First-principles data

Task: estimate the r2SCAN meta-GGA result for In4GaB2P7 in Imm2 (+3% biaxial strain in the (010) plane).
Answer: onset of strong absorption (10 per μm) 2.206 eV, reflectance at 589 nm 35.61 %, refractive index at 589 nm 3.922, extinction coefficient at 589 nm 0.371, refractive index at 193 nm 1.465 and extinction coefficient at 193 nm 2.653

Q: What does GW (G0W0@r2SCAN) give for PbZn5S4Te2 in R3?
A: The onset of strong absorption (10 per μm) is 3.627 eV, the reflectance at 589 nm is 20.41 %, the refractive index at 589 nm is 2.648, the extinction coefficient at 589 nm is 0.000, the refractive index at 193 nm is 2.324 and the extinction coefficient at 193 nm is 1.969.

Task: estimate the HLE16 result for CuNbO3 in P2_1/c (-2% biaxial strain in the (001) plane).
Answer: onset of strong absorption (10 per μm) 1.590 eV, reflectance at 589 nm 32.05 %, refractive index at 589 nm 3.059, extinction coefficient at 589 nm 1.238, refractive index at 193 nm 1.435 and extinction coefficient at 193 nm 1.332

Task: estimate the DD-r2SCANH result for InAl5As4P2 in P3m1 (at 6 GPa).
Answer: onset of strong absorption (10 per μm) 3.826 eV, reflectance at 589 nm 24.51 %, refractive index at 589 nm 2.961, extinction coefficient at 589 nm 0.000, refractive index at 193 nm 2.245 and extinction coefficient at 193 nm 3.124

Task: estimate the rev-vdW-DF2 result for MgGa2SnO6 in P-3m1.
Answer: onset of strong absorption (10 per μm) 3.947 eV, reflectance at 589 nm 12.45 %, refractive index at 589 nm 2.063, extinction coefficient at 589 nm 0.207, refractive index at 193 nm 2.073 and extinction coefficient at 193 nm 0.508

Q: What does DFT-LDA give for skippenite (Bi2Se2Te) (+1.2% uniaxial strain along [0001])?
A: The onset of strong absorption (10 per μm) is 1.221 eV, the reflectance at 589 nm is 61.70 %, the refractive index at 589 nm is 5.467, the extinction coefficient at 589 nm is 3.909, the refractive index at 193 nm is 1.022 and the extinction coefficient at 193 nm is 1.199.

Q: What does HSE06 hybrid DFT give for HfTiGe2O8 in I-4 (+1.6% biaxial strain in the (001) plane)?
A: The onset of strong absorption (10 per μm) is 4.239 eV, the reflectance at 589 nm is 13.93 %, the refractive index at 589 nm is 2.191, the extinction coefficient at 589 nm is 0.000, the refractive index at 193 nm is 2.473 and the extinction coefficient at 193 nm is 0.901.

Q: What does DFT (PBEsol) give for MgZn3Se2Te2 in Cmm2?
A: The onset of strong absorption (10 per μm) is 2.555 eV, the reflectance at 589 nm is 26.12 %, the refractive index at 589 nm is 3.075, the refractive index at 193 nm is 1.793 and the extinction coefficient at 193 nm is 2.369.

Task: estimate the HSE12 result for PdTeO3 in P21/m (+2% biaxial strain in the (001) plane, other dimensions held).
Answer: onset of strong absorption (10 per μm) 3.867 eV, reflectance at 589 nm 14.61 %, refractive index at 589 nm 2.238, extinction coefficient at 589 nm 0.000, refractive index at 193 nm 2.525 and extinction coefficient at 193 nm 1.525

Task: estimate the DFT (PBEsol) result for MgHg2S3 in Cm (Cm order).
Answer: onset of strong absorption (10 per μm) 1.989 eV, reflectance at 589 nm 25.13 %, refractive index at 589 nm 2.902, extinction coefficient at 589 nm 0.528, refractive index at 193 nm 2.234 and extinction coefficient at 193 nm 1.479

Task: estimate the r2SCAN0 result for MgZnC in P-43m.
Answer: onset of strong absorption (10 per μm) 3.413 eV, reflectance at 589 nm 24.05 %, refractive index at 589 nm 2.925, extinction coefficient at 589 nm 0.000, refractive index at 193 nm 2.198 and extinction coefficient at 193 nm 2.775

Q: What does DFT (PBEsol) give for Pb2Cd6S7Se in P3m1?
A: The onset of strong absorption (10 per μm) is 2.018 eV, the reflectance at 589 nm is 26.51 %, the refractive index at 589 nm is 3.006, the extinction coefficient at 589 nm is 0.559, the refractive index at 193 nm is 2.041 and the extinction coefficient at 193 nm is 1.680.

Task: estimate the DFT (PBEsol) result for YSbCu2Te4 in P2/m.
Answer: onset of strong absorption (10 per μm) 1.537 eV, reflectance at 589 nm 55.09 %, refractive index at 589 nm 5.294, extinction coefficient at 589 nm 2.745, refractive index at 193 nm 1.318 and extinction coefficient at 193 nm 1.991

Q: What does DFT (PBEsol) give for LiSeAsS in Cm (-1% biaxial strain in the (100) plane)?
A: The onset of strong absorption (10 per μm) is 0.544 eV, the reflectance at 589 nm is 50.15 %, the refractive index at 589 nm is 2.660, the extinction coefficient at 589 nm is 2.819, the refractive index at 193 nm is 2.066 and the extinction coefficient at 193 nm is 1.829.

Task: estimate the r2SCAN meta-GGA result for CdSnMg2Te4 in I-4.
Answer: onset of strong absorption (10 per μm) 1.828 eV, reflectance at 589 nm 27.42 %, refractive index at 589 nm 2.795, extinction coefficient at 589 nm 1.000, refractive index at 193 nm 1.488 and extinction coefficient at 193 nm 2.086

As measured, unstrained HgSe (F-43m) has a refractive index of 3.46 (at 589 nm).
Q: What does evGW@r2SCAN give for cinnabar-type HgSe (+1.2% shear strain between [11-20] and [1-100])?
A: The onset of strong absorption (10 per μm) is 2.887 eV, the reflectance at 589 nm is 30.04 %, the refractive index at 589 nm is 3.419, the extinction coefficient at 589 nm is 0.142, the refractive index at 193 nm is 1.459 and the extinction coefficient at 193 nm is 2.134.